First-principles data

[r²SCAN+SOC] TaWMo2Ge4Si4 (Imm2) (remark: doubtful: it includes the strain energy of another functional's geometry): energy relative to the composition-weighted average of WMoGe2Si2 and TaMoGe2Si2 in their Amm2 forms = 3.298 meV atom⁻¹